First-principles data

* interstitial O at the asymmetric 52.2° grain boundary (3 -4 0)/(2 -11 10) (Σ75) in fcc Rh, site ranked 20 of 164 from the most stable by a learned potential, 0.92 solute atoms per nm²: DFT (r2SCAN) (remark: not checked against measurements; the solute changed the boundary's structure) energy change on moving the solute from its most stable site in bulk Rh to this site (negative if bound) -1.26 eV